DFT results

reactant complex of the gas-phase reaction Zr(N(CH3)2)4 + cyclo[OSiH2OSiH2] → Zr(OSiH2OSiH2N(CH3)2)(N(CH3)2)3, singlet; second reactant: a molecular model of a siloxane ring of two Si; surface modeled: silica
functional: ωB97X-D3(BJ)
d(Si–N) for the bond formed by the reaction: 1.93 angstrom
Mayer bond order of the new Si–N bond made by the reaction: 0.66

gaseous Y(EtCp)2, name: bis(ethylcyclopentadienyl)yttrium
functional: ωB97M-V//ωB97X-D3(BJ)
remark: not checked against measurements; spin-contaminated
electron affinity at the fixed neutral geometry: 0.14 eV
adiabatic electron affinity: 0.28 eV
vertical detachment energy of the anion: 0.26 eV

H-terminated Si(001)-(2×1) except at the reaction site, reaction SiH3Cl(g) → SiH3* + Cl* (dissociative adsorption) at neighbouring atoms of two dimers in one row (bare Si and bare Si), 2.36 nm² simulation cell
functional: rev-vdW-DF2//r2SCAN+rVV10
remark: not checked against measurements
reactant adsorption energy (negative if bound): -0.32 eV
reaction energy from separated reactants to product: -2.56 eV

the gas-phase reaction CH2NH → CH2N + H
functional: ωB97M-V//PBE0-D3(BJ)
molar reaction enthalpy at 298 K: 366.1 kJ mol⁻¹

amorphous Si$_3$N$_4$ with surface densities of 4.3 NH$_2$ and 4.3 NH per nm², MoCl5 adsorbed on a full inhibitor layer of 2,2,6,6-tetramethyl-3,5-heptanedione (enol) (bound by Hthd + NH2* → C11H19O2* + NH3; 1.7 per nm²), 1.16 nm² periodic slab model
functional: HSE06-D3(BJ)//r2SCAN+rVV10
remark: not checked against measurements; its electronic state is in doubt; one patch of a glass that a learned potential made; the slab has a lower form
adsorption energy for molecular (undissociated) adsorption, negative if favourable: -0.63 eV

amorphous InGaZnO$_4$ (a-InGaZnO$_4$), O atom (bonded to 1 In and 2 Ga at 1.81 to 2.07 Å), non-defective cell, melt-quench realization 6
functional: LAK on r2SCAN geometries
remark: such values missed their lab check; a learned potential made the glass
nuclear quadrupole coupling constant C_Q of ¹⁷O: 5.10 MHz

gaseous tetrakis(ethylmethylamido)titanium (Ti(NEtMe)4), C atom (bonded to 2 H, N and C; one of 4 alike), isolated molecule
functional: r2SCAN+rVV10
minimum C–H bond length: 1.09 angstrom
C-H bond length (max): 1.10 angstrom
C–N bond length: 1.45 angstrom
bonded C–C distance: 1.53 angstrom

dissociative electron attachment to gas-phase CHF$_2$OCH$_3$ forming CH$_3$⁻ and CHF$_2$O, parent molecule: difluoromethyl methyl ether
functional: r2SCAN-D4//ωB97X-D3(BJ)
remark: not checked against measurements
0 K thermochemical threshold energy: 3.67 eV

Si dangling bond (backed by two N and one O) with P in place of the Si near the interface of Si4O5N2 on Si(001), at a depth of 4.1 Å in amorphous Si$_4$O$_5$N$_2$ from interface 1
functional: hybrid DFT (HSE06)
remark: one site in one model
net spin magnetic moment in charge state -1: 1 μ_B
shortest interatomic distance from the P atom to a bonded neighbour, O, charge state -1: 1.63 angstrom
partial charge of the phosphorus atom from intrinsic atomic orbitals, charge state -1: 0.73 e
largest atomic Hirshfeld spin population, on P, charge state -1: 0.70 μ_B

Ce adatom on Ag(111)
functional: transition-state theory on r2SCAN+rVV10
remark: this method missed its lab check on barriers; only a scale, as the barrier is under 3 kT
per-path rate constant for hopping in the lowest-barrier direction at 25 °C: 4.6e+11 s⁻¹
per-path rate constant for hopping in the lowest-barrier direction at 100 °C: 5.2e+11 s⁻¹
per-path rate constant for hopping in the lowest-barrier direction at 250 °C: 6.1e+11 s⁻¹
per-path rate constant for hopping in the lowest-barrier direction at 400 °C: 6.6e+11 s⁻¹

amorphous indium-gallium oxide (1:2 In:Ga), Ga atom (bonded to 4 O at 1.80 to 1.93 Å), non-defective cell, melt-quench realization 2
functional: LAK on r2SCAN geometries
remark: such values missed their lab check; a learned potential made the glass
⁷¹Ga QCC (C_Q): 23.9 MHz

an isolated pair of neutral Ta and Re atoms, lowest electronic state found, classical scattering by the repulsive part of the potential, by centre-of-mass energy
functional: scalar-relativistic ωB97M-V
remark: not checked against measurements
diffusion cross-section Q⁽¹⁾ at E = 100 eV: 4.94 Å²
diffusion cross-section Q⁽¹⁾ at E = 300 eV: 3.43 Å²
diffusion cross-section Q⁽¹⁾ at E = 1000 eV: 2.11 Å²
diffusion cross-section Q⁽¹⁾ at E = 3000 eV: 1.26 Å²

BH$_3$ adsorbed on the clean W(110) surface, coverage 0.88 × 10¹⁴ cm⁻², molecular state
functional: rev-vdW-DF2
remark: the same calculation in r2SCAN+rVV10 missed its lab check; counts from the monomer, though the vapour can be largely dimers
E$_{ad}$ (negative values indicate attraction to the surface): -3.16 eV

slab model of the orthorhombic Pca21 ZrO$_2$ (011) surface (free-standing, 6 cation layers), polar direction c, 38 Å² surface cell with 1 F⁻ attached to the positive face and 1 O exchanged for F on the negative face
functional: HSE06 on r2SCAN+rVV10 geometries
remark: not checked against measurements; rough, as the bare film leaves this phase
reaction energy ΔE$_r$ of the bare film with HF, releasing H$_2$O, per pair of charges placed on the faces (negative if exothermic): -1.447 eV

Ru (space group P63/mmc), As on Ru's site
functional: LAK + defect scattering theory
direction-averaged residual resistivity per atomic percent in the dilute limit: 8.49 μΩ cm per at.%

amorphous HfO2 with 6.7 OH per nm², Hf atom (bonded to 4 N, and to O of the surface) of intact adsorbed Hf(NMe2)4, coverage 0.84 per nm²
functional: PBEsol ΔSCF on r2SCAN+rVV10 geometries
remark: not checked against measurements; one small patch, and a learned potential made the glass; at best metastable, as a reacted form is lower; a bond of the surface opens; less sure for a transition metal in a compound
ΔBE(Hf 4f7/2) vs. Hf bound to 4 N in Hf(NMe2)4(g): -0.17 eV